BaYPd4 in F-43m by MS2 => DOS near E_F (about ±0.2 eV) 0.645 states/eV per atom